[MACE-MPA-0 (machine-learned potential)] rhombohedral TiKSe₂ (space group R3m, rhombohedral): bulk modulus B_0 = 42 GPa
[PET-OMat-S (machine-learned potential)] orthorhombic Al₃CuCoRu (space group Amm2, orthorhombic): bulk modulus B_0 = 159 GPa
[SevenNet-0 (machine-learned potential)] trigonal Al₃NiPt (space group P3m1, trigonal): bulk modulus B_0 = 137 GPa
[MACE-MPA-0 (machine-learned potential)] rhombohedral Hf₂CO (space group R3̄m, rhombohedral): bulk modulus B_0 = 213 GPa
[PET-OMat-S (machine-learned potential)] orthorhombic TaScB₂ (space group Pmn2₁, orthorhombic): bulk modulus B_0 = 185 GPa
[PET-OMat-S (machine-learned potential)] zinc-blende SiGe (space group F-43m): bulk modulus B_0 = 73 GPa
[PET-OMat-S (machine-learned potential)] trigonal Al₃CuAg (space group P3m1, trigonal): bulk modulus B_0 = 88 GPa
[GFN1-xTB (tight binding)] MoW2VS8 (space group Pmm2) (remark: doubtful: it relaxed to a cell whose proportions differ from the given one's by over 8%): bulk modulus B_0 = 53 GPa
[PBEsol] monoclinic Cd₂SrBaNa₄Sb₄ (space group Pm, monoclinic): bulk modulus B_0 = 31 GPa
[PET-OMat-S (machine-learned potential)] tetragonal Pb₈PtNiRh₂ (space group P422, tetragonal): bulk modulus B_0 = 70 GPa
[PBEsol] trigonal Sn₂GeSi (space group P3m1, trigonal): bulk modulus B_0 = 53 GPa
[PET-OMAD-S (machine-learned potential)] rhombohedral GaInS₃ (space group R32, rhombohedral): bulk modulus B_0 = 84 GPa
[PBE] trigonal Hg₂CdSTe₂ (space group P3m1, trigonal): bulk modulus B_0 = 39 GPa
[PBE] orthorhombic Al₂Ga₂As₃P (space group Fmm2, orthorhombic): bulk modulus B_0 = 68 GPa
[PBEsol] Be3ZnS2Se2 (space group R3m): bulk modulus B_0 = 82 GPa
[PET-OMat-S (machine-learned potential)] IrNiSi (space group P-62m): bulk modulus B_0 = 238 GPa